hybrid DFT (HSE06) gives TaSn (space group F-43m, no. 216) a calculated band gap of 0.00 eV.